DFT results

At the HSE06 level, tungsten trifluoride (WF3) (No. 221) shows a highest magnetic moment on any atom of 1.45 μB, a magnetisation μ_0M of 0.00 T and an energy change from FM to the most stable non-FM ordering of -181 meV per magnetic atom. Experiment gives Ba(NH2)2 (Cc) a density of 3.38 g/cm³ (pycnometry). According to r²SCAN, Ba(NH2)2 (I4mm) has a ρ_calc of 3.49 g/cm3, an energy relative to competing phases of 85 meV per atom and an E_coh of 3.51 eV atom⁻¹. According to PBE, NaBaLuCl6 (P-31c) has a ρ_calc of 3.20 g/cm3, an energy relative to competing phases of 7 meV per atom and an E_coh of 4.04 eV atom⁻¹. According to PBE, InZr3N (No. 221) has a volume per atom of 18.4 Å³ per atom. At the HSE06 level, KYF4 (I41/amd) shows a calculated band-gap energy of 9.35 eV. At the r²SCAN+D3 level, S2OF6C (No. 1) shows a volume per atom of 15.5 Å³ per atom. According to HSE06, rubidium indium diselenide (RbInSe2) (No. 15) has a calculated direct gap E_g^dir of 2.61 eV. At the r²SCAN level, Au2BaO4 (No. 88) shows a ΔH_f of -1.21 eV atom⁻¹. According to r²SCAN+rVV10, RbGaRu2O6 (P21/m) has a net magnetization of 0.20 μB/atom. According to r²SCAN+rVV10, Re3S2Br5 (No. 146) has a ΔH_f of -0.54 eV atom⁻¹. According to r²SCAN, RuLaSiH (No. 129) has a K_0 of 90 GPa. At the PBE level, CoSnB2O6 (No. 148) shows a ρ_calc of 4.94 g/cm3, an energy relative to competing phases of 43 meV per atom and an E_coh of 5.75 eV atom⁻¹.